Calculated properties

wurtzite gallium monophosphide (P63mc) by the Bethe-Salpeter equation for an X-ray absorption spectrum (on r2SCAN's bands) => σ_abs at the first P K-edge XAS peak (BSE) 0.31 Mb
Ga4As3P (P-43m) by the Bethe-Salpeter equation for an X-ray absorption spectrum (on r2SCAN's bands) => σ_abs at the first P K-edge XAS peak (BSE) 0.35 Mb